DFT results

Formula & Space group & System & Method & Remark & Absolute Seebeck coefficient S(T = 300 K) at doping level N = 1e+18 cm⁻³ [μV/K] & Absolute Seebeck coefficient S(T = 300 K) at doping level N = 1e+19 cm⁻³ [μV/K] & Absolute Seebeck coefficient S(T = 300 K) at doping level N = 1e+20 cm⁻³ [μV/K] & Absolute Seebeck coefficient S(T = 300 K) at doping level N = 1e+21 cm⁻³ [μV/K] \\
\hline
Zr$_{3}$PbO$_{7}$ & P2$_{1}$/m, #11 & p-type carriers & r²SCAN + SOC & - & 659 & 461 & 263 & 77 \\
AuTbGe & P6$_{3}$mc, #186 & p-type carriers & r²SCAN + SOC & The undoped crystal's own electrons and holes change the coefficient by 10 μV/K or more up to 10²⁰ per cm³ at 300 K, up to 10²⁰ at 600 K and up to 10²⁰ at 900 K, and the second set's often at heavier doping and lower temperature too. Those values, of which some even have their sign reversed, hang on the overlap, and on giving electrons and holes the same relaxation time. r2SCAN can close a real gap. In the DFT code and without spin-orbit coupling, HSE06 gives these bands no gap & -32 & -31 & -14 & 15 \\